According to GGA-PBEsol, YHfPt4Ga2 (space group P-6m2) has a ΔE_f of -1.02 eV per atom.

According to GGA-PBEsol, neutral Cl(Os) in OsTlCl6 (space group R-3m) (relative to the pure elements, supercell of 32 atoms) has a defect formation enthalpy ΔH_f of 5.25 eV.

According to GGA-PBEsol, a (001) film of TiMoAl4 (about 12 Å thick ({001} on the underlying tetragonal axes), with Nb for the outermost Ti) has an average nearest-neighbor distance of 2.660 Å, a separation of the outermost nuclei along the surface normal of 10.41 Å and a substituent–host nearest-neighbor distance in the film of 2.630 Å.

According to DFT-LDA, a neutral Ag vacancy in Ag3Cu4 (space group R3) (28-atom cell) has a near-Fermi-level density of states (DOS, window half-width ≈ 0.4 eV) of 0.293 states/eV per atom.

According to r²SCAN, Hg2Mo2NiIr3 (space group I4mm) has a ΔE_f of 0.03 eV per atom.

According to GGA-PBEsol, TaPO5 (space group P4/nmm) has a ΔE_f of -2.66 eV per atom.

At the GGA-PBEsol level, MnPt6Zn5 (space group Cmmm) (remark: not the ground state) shows a magnetization M of 0.35 μ_B/atom.

At the HSEsol level, the (010) surface plane of Ni2Zr3Ge4 (space group C2/m) (slab thickness = 8.0 Å) shows a near-Fermi-level density of states (DOS, window half-width ≈ 0.2 eV) of 0.303 states/eV per atom.